PBE0@PBE run on InGaAl2Sb4 (Pm, no. 6), under uniaxial strain of -1.5% in the [001] direction finished: calculated energy band gap = 1.3 eV
PBEsol run on Sr2HfTiO6 (I4/m, no. 87), (001)-plane biaxial strain: +1.2% (remark: doubtful) finished: average electron effective mass = 0.73 m_e
MACE-MPA-0 (machine-learned potential) run on diamond-cubic germanium finished: empirical Vickers hardness estimate = 6.402 GPa, longitudinal wave velocity of the polycrystalline aggregate = 5.019 km s⁻¹, aggregate shear-wave velocity V_S = 2.867 km s⁻¹, θ_D from elastic constants = 331.7 K; vs experiment: microindentation hardness 7.644 GPa, longitudinal speed of sound 5400 m/s (low frequency), transverse speed of sound 3.2 km/s (cubic), Debye temperature 374 K (diamond, 300 K)
B3PW91 run on sulphur (S) (P3121, no. 152) finished: calculated energy band gap = 4.0 eV; vs experiment: S (orthorhombic, Fddd): band gap 2.6 eV